Simulation summary

low-density a-InGaZnO4 (ρ = 5.53 g/cm³), Zn atom (bonded to 3 O and 1 H; to 4 O without the defect; 1.55 Å from the defect) at an O vacancy holding one H (charge +1; as H on metal; the missing O was bonded to 1 In and 2 Zn; nearest metals Zn at 1.5 Å, Zn at 1.6 Å, In at 2.5 Å, Ga at 2.9 Å and Zn at 3.4 Å) by DFT (r2SCAN) (remark: not checked against measurements; a learned potential made the glass; without the cell's charged background, about 0.2 eV higher per unit of positive charge; with the core hole its sign may differ) -> ΔE_B(Zn 1s, initial state) with respect to the pristine-film Zn average 0.28 eV, initial-state chemical shift of the Zn 1s XPS binding energy from the same atom's defect-free value 0.29 eV
a-InGaZnO (In:Ga:Zn = 1:2:1), Zn atom (bonded to 4 O; to 5 O without the defect; 2.77 Å from the defect) at interstitial H (charge +1; as a hydroxyl; nearest metals Zn at 2.3 Å, Ga at 2.5 Å, In at 2.7 Å, Zn at 2.8 Å and Ga at 3.0 Å) by DFT (r2SCAN) (remark: not checked against measurements; a learned potential made the glass; includes a lasting rearrangement of the glass; without the cell's charged background, about 0.2 eV higher per unit of positive charge; with the core hole its sign may differ) -> ΔE_B(Zn 1s, initial state) with respect to the pristine-film Zn average 0.22 eV, initial-state chemical shift of the Zn 1s XPS binding energy from the same atom's defect-free value 0.20 eV
amorphous InZnO_x (In/Zn = 1/3), Zn atom (bonded to 4 O; 3.15 Å from the defect) at interstitial H (charge -1; as H on metal; nearest metals Zn at 1.7 Å, Zn at 1.7 Å, Zn at 2.6 Å, In at 3.0 Å and Zn at 3.1 Å) by DFT (r2SCAN) (remark: not checked against measurements; a learned potential made the glass; usually not the lowest form at this charge; includes a lasting rearrangement of the glass; without the cell's charged background, about 0.2 eV higher per unit of positive charge; with the core hole its sign may differ) -> ΔE_B(Zn 1s, initial state) with respect to the pristine-film Zn average -0.31 eV, initial-state chemical shift of the Zn 1s XPS binding energy from the same atom's defect-free value 0.02 eV
amorphous GaZnO_x (Ga/Zn = 1/5), Zn atom (with a share of the trapped electrons; neighbours O at 2.02, 2.03 and 2.10 Å; nearest metal Ga at 2.52 Å; 1.68 Å from the defect) at an O vacancy (charge 0; the missing O was bonded to 1 Ga and 2 Zn; nearest metals Ga at 1.6 Å, Zn at 1.7 Å, Zn at 2.4 Å, Zn at 2.8 Å and Zn at 2.8 Å) by DFT (r2SCAN) (remark: not checked against measurements; a learned potential made the glass; with the core hole its sign may differ) -> ΔE_B(Zn 1s, initial state) with respect to the pristine-film Zn average 0.22 eV, initial-state chemical shift of the Zn 1s XPS binding energy from the same atom's defect-free value 0.77 eV
amorphous Ga-Zn oxide (Ga:Zn = 1:2), Zn atom (bonded to 4 O; 2.21 Å from the defect) at an O vacancy (charge +2; the missing O was bonded to 4 Zn; nearest metals Zn at 2.2 Å, Zn at 2.6 Å, Zn at 3.0 Å, Ga at 3.1 Å and Zn at 3.2 Å) by DFT (r2SCAN) (remark: not checked against measurements; a learned potential made the glass; without the cell's charged background, about 0.2 eV higher per unit of positive charge; with the core hole its sign may differ) -> ΔE_B(Zn 1s, initial state) with respect to the pristine-film Zn average 0.42 eV, initial-state chemical shift of the Zn 1s XPS binding energy from the same atom's defect-free value 0.32 eV
a-InGaZnO (In:Ga:Zn = 4:2:3), Zn atom (bonded to 3 O and 1 H; to 4 O without the defect; 1.96 Å from the defect) at an O vacancy holding one H (charge +1; as H on metal; the missing O was bonded to 1 In, 1 Ga and 2 Zn; nearest metals Ga at 1.7 Å, Zn at 2.1 Å, In at 2.5 Å, Zn at 2.8 Å and Zn at 3.5 Å) by DFT (r2SCAN) (remark: not checked against measurements; a learned potential made the glass; without the cell's charged background, about 0.2 eV higher per unit of positive charge; with the core hole its sign may differ) -> ΔE_B(Zn 1s, initial state) with respect to the pristine-film Zn average 1.12 eV, initial-state chemical shift of the Zn 1s XPS binding energy from the same atom's defect-free value 0.59 eV
amorphous In-Ga-Zn oxide (In:Ga:Zn = 1:1:4), Zn atom (bonded to 4 O; 2.76 Å from the defect) at interstitial H (charge -1; as a hydroxyl; nearest metals In at 2.5 Å, Zn at 2.7 Å, Zn at 2.7 Å, Zn at 2.7 Å and Zn at 2.7 Å) by DFT (r2SCAN) (remark: not checked against measurements; a learned potential made the glass; metals trap two of the electrons, and in HSE06 such forms are almost never as stable as charge +1; includes a lasting rearrangement of the glass; without the cell's charged background, about 0.2 eV higher per unit of positive charge; with the core hole its sign may differ) -> ΔE_B(Zn 1s, initial state) with respect to the pristine-film Zn average -0.20 eV, initial-state chemical shift of the Zn 1s XPS binding energy from the same atom's defect-free value -0.47 eV
a-InGaZnO (In:Ga:Zn = 1:3:6), Zn atom (bonded to 4 O; 3.42 Å from the defect) at an O vacancy holding one H (charge -1; as H on metal; the missing O was bonded to 2 Ga and 2 Zn; nearest metals Ga at 1.3 Å, Zn at 1.8 Å, Zn at 2.0 Å, Zn at 3.1 Å and Ga at 3.6 Å) by DFT (r2SCAN) (remark: not checked against measurements; a learned potential made the glass; metals trap two of the electrons, and in HSE06 such forms are almost never as stable as charge +1; includes a lasting rearrangement of the glass; without the cell's charged background, about 0.2 eV higher per unit of positive charge; with the core hole its sign may differ) -> ΔE_B(Zn 1s, initial state) with respect to the pristine-film Zn average -0.12 eV, initial-state chemical shift of the Zn 1s XPS binding energy from the same atom's defect-free value -0.04 eV